CdSSe₅Zn₅ in P3m1, -2.4% axial strain along [11-20] at fixed cross-section by PBEsol → conduction-band effective mass 0.10 mₑ
Al₄As₅In₂Sb in P3m1, (0001) biaxial strain, ε∥ = +1%, ε⊥ = 0 by HSE06 → conduction-band effective mass 0.10 mₑ
delafossite CuLaO₂ in R-3m, +1.5% (11-20) biaxial strain by HSE06 → conduction-band effective mass 0.72 mₑ
AgBC4N4 in P-43m, at 6 GPa by vdW-DF-cx (remark: doubtful) → conduction-band effective mass 2.98 mₑ
Li2SnGeS4 in Cm, -1.5% biaxial strain in the (100) plane, other dimensions held by HSE06 → conduction-band effective mass 0.44 mₑ
AlIn₅P₅Sb in Pmm2, +1% axial strain in the [100] direction by PBEsol (remark: doubtful: the gap is so narrow that the bands may be inverted) → conduction-band effective mass 0.04 mₑ
AuIrS₄ in P2/m, +2.25% (001) biaxial strain by TASK → conduction-band effective mass 0.54 mₑ
ordered In₀.₅Al₀.₅Te in Cm by TM → conduction-band effective mass 0.31 mₑ
F₈Mg₂NiSr in P2/m by PBEsol (remark: doubtful) → conduction-band effective mass 3.75 mₑ
CdLi₂STe in P3m1, (0001) biaxial strain, ε∥ = +4.5%, ε⊥ = 0 by r2SCAN → conduction-band effective mass 0.17 mₑ
HgK₂Se₄Ti in I-42m by r2SCAN → conduction-band effective mass 2.74 mₑ
C₄H₁₂Si in Pnma by r2SCAN+D3(BJ) → conduction-band effective mass 0.58 mₑ
Ag₃C₆CdKN₆ in P312, (0001) biaxial strain, ε∥ = +1.5%, ε⊥ = 0 by mBJ → conduction-band effective mass 0.84 mₑ
MgAg2SiTeSe3 in Cm by r2SCAN → conduction-band effective mass 0.16 mₑ
C₄H₁₂F₄O₂Te₂Pb₂ in P-1, at p = 4.5 GPa by SG4 → conduction-band effective mass 0.76 mₑ
Ba₂GeSiSr₂ in P-4m2 by AK13 (remark: doubtful) → conduction-band effective mass 1.76 mₑ
AuInMg₂S₄ in I-42m, +3% (001) biaxial strain by r2SCAN → conduction-band effective mass 0.20 mₑ
BaNiO₈Te₂ in R-3 by LAK → conduction-band effective mass 0.45 mₑ
BrCl₂Rb in R-3m, (0001) biaxial strain, ε∥ = +2%, ε⊥ = 0 by PBEsol → conduction-band effective mass 0.97 mₑ
Ag₃F₇Hf in R3m by LDA → conduction-band effective mass 0.58 mₑ
C₂H₆N₁₀O₂ in P-1 by LDA (remark: doubtful) → conduction-band effective mass 3.29 mₑ
Mg₂PbSe₂SnTe₂ in P3m1, -1% (0001) biaxial strain by LDA → conduction-band effective mass 0.33 mₑ
Sn5Ge3O8 in P4mm, +1.2% biaxial strain in the (001) plane by rev-vdW-DF2 → conduction-band effective mass 0.28 mₑ
Pb₃S₄Zn in P4/mmm by optB88-vdW → conduction-band effective mass 0.41 mₑ
CCuNO in Cm, +3.6% axial strain along [010] at fixed cross-section by HSE06 → conduction-band effective mass 1.29 mₑ
MgO₄Sn₃ in P4mm by LDA → conduction-band effective mass 0.49 mₑ
half-Heusler GeIrNb by HSE06 → conduction-band effective mass 0.26 mₑ
LaLi₂SSbTe₃ in Pm by r2SCAN (remark: doubtful) → conduction-band effective mass 0.44 mₑ
Ag₂AlBSe₄ in I-4 by r2SCAN → conduction-band effective mass 0.16 mₑ
La4Cu4O4SSe3 in P4mm by HSE06 → conduction-band effective mass 0.49 mₑ
Ba4SSe3 in R-3m by MS-PBEl → conduction-band effective mass 0.44 mₑ
Ir4Sb4SeS3 in R3 by r2SCAN (remark: doubtful) → conduction-band effective mass 0.98 mₑ